DFT results

crystal  space group  method  result
monoclinic BH12N4Na  Cc, monoclinic  DFT-r2SCAN  n for E ∥ (θ = 23° from z, φ = 180° from x) 1.524; n (E ∥ b) 1.528; n for E ∥ (θ = 67° from z, φ = 0° from x) 1.542
trigonal CoLaO6Te  P312, trigonal  DFT-r2SCAN  refractive index for light polarized perpendicular to the c axis 2.167; refractive index for polarisation parallel to the c-axis 1.985
tetragonal copper beryllium gallium telluride (CuBe2GaTe4)  I-42m, tetragonal  DFT-r2SCAN  refractive index for light polarized perpendicular to the c axis 2.945; refractive index for polarisation parallel to the c-axis 2.940
triclinic Ca2La2MgO12Ti3  P1, triclinic  DFT-r2SCAN  n for E ∥ (θ = 51° from z, φ = 70° from x) 2.237; n for E ∥ (θ = 63° from z, φ = −176° from x) 2.250; n for E ∥ (θ = 51° from z, φ = −61° from x) 2.273
SrLaMgTaO6  Pc  DFT-r2SCAN  n for E ∥ (θ = 21° from z, φ = 180° from x) 2.033; n (E ∥ b) 2.036; n for E ∥ (θ = 69° from z, φ = 0° from x) 2.057
monoclinic Ag2HgSSe3Si  Cm, monoclinic  DFT-r2SCAN  n for E ∥ (θ = 33° from z, φ = 0° from x) 2.732; n for E ∥ (θ = 57° from z, φ = 180° from x) 2.811; n (E ∥ b) 2.994
Ag3PdF7  Cm  DFT-r2SCAN  n (E ∥ b) 2.122; n for E ∥ (θ = 43° from z, φ = 180° from x) 2.179; n for E ∥ (θ = 47° from z, φ = 0° from x) 3.115
BaMg3TiN4  Cm  DFT-r2SCAN  n for E ∥ (θ = 6° from z, φ = 180° from x) 2.394; n (E ∥ b) 2.403; n for E ∥ (θ = 84° from z, φ = 0° from x) 2.470